DFT results

At the PBEsol+DMFT level, the tetragonal VWFe2 (110) surface (space group P4/mmm) (slab thickness = 3.9 Å) shows a calculated band gap of 0.00 eV.
According to PBEsol, tetragonal Ba4LiAg3Cu4As8 (space group I-42m) has a calculated band gap of 0.00 eV.
At the LDA level, the tetragonal RuIr4 (100) surface (space group I4/m) (slab thickness = 9.0 Å) shows a calculated band gap of 0.00 eV.
As measured, LaGaO3 (Pnma) has a band gap of 4.4 eV (orthorhombic perovskite). At the HSE06 level, orthorhombic perovskite LaGaO3 shows a calculated band gap of 5.45 eV.